{"formula": "LaCI", "case": "neutral V_La in a sheet, 24-atom supercell, referenced to the pure elements", "xc": "PET-OMat-S (machine-learned potential)", "formation energy E_f [eV]": 4.10}